{"formula": "Sc₅SiTe₅(001)", "sg": "C2/m, no. 12", "xc": "DFT (r2SCAN)", "surface energy per unit area [J/m2]": 0.52}
{"formula": "Sc₂ZnSi₂", "sg": "C2/m, no. 12", "xc": "DFT (r2SCAN)", "net magnetic moment μ [Bohr magnetons per atom]": 0.00}
{"formula": "CuGa₃As₂Se₂", "sg": "P4̄m2, no. 115", "xc": "hybrid DFT (HSE06)", "lattice thermal conductivity along the a axis at 300 K from the Boltzmann transport equation with HSE06 [W/(m K)]": 11.51, "lattice thermal conductivity along the b axis at 300 K from the Boltzmann transport equation with HSE06 [W/(m K)]": 11.51, "lattice thermal conductivity along the c axis at 300 K (BTE, HSE06) [W/(m K)]": 6.08, "phonon mean free path at which the normalized cumulative κ_L reaches 0.5 (BTE with HSE06, T = 300 K) [nm]": 147.0, "average isotopically pure lattice thermal conductivity at 300 K (BTE, HSE06) [W/(m K)]": 9.83, "relative weight of the four-phonon channel in the scattering of phonons that carry heat, from HSE06-based Boltzmann transport at 300 K [%]": 12.4}
{"formula": "Zn2SiSe4", "sg": "I-42m", "xc": "DFT (r2SCAN)", "lattice thermal conductivity along the a axis at 300 K from the Boltzmann transport equation with r2SCAN [W/(m K)]": 6.40, "κ_lat,b (300 K, BTE, r2SCAN) [W/(m K)]": 6.40, "r2SCAN BTE lattice thermal conductivity along c at 300 K [W/(m K)]": 9.81, "mean free path above which phonons carry half of the heat at 300 K (Boltzmann transport, r²SCAN) [nm]": 96.7, "r2SCAN-BTE orientationally averaged lattice thermal conductivity at 300 K in the isotopically pure limit [W/(m K)]": 7.75, "four-phonon contribution to the total scattering rate of heat-carrying phonons at 300 K (BTE, r2SCAN) [%]": 8.9}
{"formula": "Y₃CSb", "sg": "Cmcm, no. 63", "xc": "rev-vdW-DF2", "average volume per atom [Å³/atom]": 23.2}
{"formula": "BaBS3", "sg": "P21/c", "xc": "r2SCAN, from the elastic constants", "polycrystalline longitudinal sound velocity [km/s]": 3.36, "polycrystalline shear wave velocity v_s [km/s]": 1.64, "θ_D from the elastic constants C_ij [K]": 170}
{"formula": "Ba₃In₂O₆", "sg": "I4/mmm, no. 139", "xc": "r2SCAN+rVV10", "net magnetic moment μ [Bohr magnetons per atom]": 0.00}
{"formula": "Ag₂MgSiS₄", "sg": "I4̄2m, no. 121", "xc": "r2SCANh", "computed minimum direct band gap [eV]": 2.74, "computed SOC-corrected band gap [eV]": 2.63, "D_calc [g/cc]": 3.80, "energy relative to competing phases [meV/atom]": 27}
{"formula": "MgInGaO4", "sg": "R3m", "xc": "DFT (r2SCAN)", "largest eigenvalue of κ_lat (r2SCAN, phonon BTE, T = 300 K) [W/(m K)]": 22.94}
{"formula": "Sr₃MgSi₈(0001)", "sg": "R32, no. 155", "xc": "DFT (r2SCAN)", "surface energy per unit area [J/m2]": 0.79}
{"formula": "VB₂O₄", "sg": "P2₁/c, no. 14", "case": "temperature: 300, grain: 50", "xc": "Boltzmann equation in r2SCAN+U+rVV10", "r2SCAN+U BTE mode-averaged phonon linewidth normalized by frequency at 300 K [%]": 1.03, "relative contribution of phonon coherences to the lattice thermal conductivity at 300 K (BTE, r2SCAN+U) [%]": 9.67}
{"formula": "Zr₃C₂S", "sg": "P6₃/mmc, no. 194", "xc": "linear response in r2SCAN", "EPC constant λ (r2SCAN, SOC-corrected where applicable)": 0.18}
{"formula": "strontium orthoborate", "sg": "R3̄c, no. 167", "xc": "DFT (r2SCAN)", "low-frequency dielectric constant": 9.5}
{"formula": "PbSc₂S₄", "sg": "Pnma, no. 62", "xc": "hybrid DFT (HSE06)", "computed band-gap energy [eV]": 2.39}
{"formula": "Fe₂Co₃Ga", "sg": "P3̄m1, no. 164", "xc": "r2SCAN, for the best-conducting or the mean polarisation", "remark": "above a zero of ε1 at 1.07 eV that is too damped to count", "E_pl of the lowest plasmon mode (best-conducting or average polarization) [eV]": 16.02}
{"formula": "copper metavanadate", "sg": "P1̄, no. 2", "xc": "r2SCAN+U with the gap of HSE06, with independent particles", "film extinction coefficient at 248 nm": 0.81, "real part of the film's complex refractive index at 248 nm": 3.01}
{"formula": "Co3Ni8", "sg": "C2/m", "case": "gap: HSE06", "xc": "PBEsol, with independent particles", "layer thickness d (OD = 3, λ = 193 nm) [nm]": 51, "real part of the film's complex refractive index at 193 nm": 1.29, "film extinction coefficient at 193 nm": 2.17}
{"formula": "V₃Fe", "sg": "Pm3̄n, no. 223", "xc": "DFT (r2SCAN)", "bulk modulus B_0 [GPa]": 184}
{"formula": "Th₃Ga₄", "sg": "Immm, no. 71", "xc": "DFT (r2SCAN)", "D_calc [g/cc]": 9.48, "energy relative to competing phases [meV/atom]": -2, "cohesion energy [eV per atom]": 4.83, "Fermi-level density of states [per eV per atom]": 0.44}
{"formula": "HoFe4B", "sg": "P6/mmm", "xc": "r2SCAN+rVV10", "E_form [eV per atom]": -0.19}
{"formula": "ZrAsTe", "sg": "Immm, no. 71", "xc": "Boltzmann equation in r2SCAN", "off-diagonal fraction κ_OD/κ_L at 300 K (BTE, r2SCAN) [%]": 0.74, "mean fractional phonon linewidth at T = 300 K from r²SCAN Boltzmann transport calculations [%]": 0.67}
{"formula": "Ta₅W₂(105)", "sg": "I4/mmm, no. 139", "xc": "DFT (r2SCAN)", "surface energy per unit area [J/m2]": 2.99}
{"formula": "AgIn₃As₂S₂", "sg": "P4̄m2, no. 115", "case": "gap: HSE06, wavelength: 589, thickness: 500", "xc": "r2SCAN+rVV10 with independent particles and HSE06's gap, where absorption reaches 1 per μm", "E(α = 1 μm⁻¹) [eV]": 0.71}
{"formula": "lanthanum orthoantimonate", "sg": "P2₁/c, no. 14", "xc": "DFT (r2SCAN)", "largest eigenvalue of κ_lat (r2SCAN, phonon BTE, T = 300 K) [W/(m K)]": 5.27}